Simulation summary

crystal & symmetry & theory & calculated band gap [eV] \\
\hline
LaYPt & P4/nmm & r²SCAN & 0.00 \\
3R-Ta2CS2 & R-3m & HSE & 0.00 \\
Pt₈Zn₂Sn & C2/m & r²SCAN & 0.00 \\
Na3NpGe2Se6 & C2/m & HSE & 0.00 \\